Task: estimate the MACE-MPA-0 (machine-learned potential) result for Mg2CdZnS4 [P3m1] (remark: without LO-TO splitting).
Answer: ω_max(Γ) 362 cm^-1

Task: estimate the PET-OMat-S (machine-learned potential) result for rhombohedral CoCr2TiSe6 [R3] (remark: without LO-TO splitting).
Answer: ω_max(Γ) 261 cm^-1

Task: estimate the PET-OMat-S (machine-learned potential) result for tetragonal ScRuAl5 [P4/mmm] (remark: without LO-TO splitting).
Answer: ω_max(Γ) 361 cm^-1

Q: What does SevenNet-0 (machine-learned potential) give for Hf3Co2V2Si5 [Pmm2] (remark: without LO-TO splitting)?
A: The ω_max(Γ) is 512 cm^-1.

Q: What does PET-OMat-S (machine-learned potential) give for PuRu [Pm-3m] (+0.8% uniaxial strain along [110]) (remark: without LO-TO splitting)?
A: The ω_max(Γ) is 118 cm^-1.

Q: What does SevenNet-0 (machine-learned potential) give for orthorhombic MnFeCo20Pt2 [Amm2] (remark: without LO-TO splitting)?
A: The ω_max(Γ) is 282 cm^-1.

Task: estimate the PET-OMat-S (machine-learned potential) result for tetragonal Ca2CoNi3P4 [P-4m2] (remark: without LO-TO splitting).
Answer: ω_max(Γ) 347 cm^-1

Q: What does PET-OMat-S (machine-learned potential) give for orthorhombic WPt6Ti5 [Cmmm] (remark: without LO-TO splitting)?
A: The ω_max(Γ) is 271 cm^-1.

Q: What does DFT (r2SCAN) give for tetragonal IrNiCu3Al5 [P4mm] (remark: without LO-TO splitting)?
A: The ω_max(Γ) is 391 cm^-1.

Task: estimate the SOGGA result for tetragonal Ta2Pd [I4/mcm] (remark: without LO-TO splitting).
Answer: ω_max(Γ) 341 cm^-1

Q: What does DFT (r2SCAN) give for tetragonal Y2Co5As2 [P4/mmm] (remark: doubtful; without LO-TO splitting)?
A: The ω_max(Γ) is 320 cm^-1.

Q: What does DFT-PBEsol give for NaTlHg2Sb2 [P-3m1] (remark: without LO-TO splitting)?
A: The ω_max(Γ) is 137 cm^-1.